First-principles data

CdMgZn2O4 (Amm2) by DFT-LDA (remark: doubtful: it includes the strain energy of another functional's geometry) => mixing energy relative to CdZn3O4 and CdMg3O4 in the Amm2 structure -3.458 meV atom⁻¹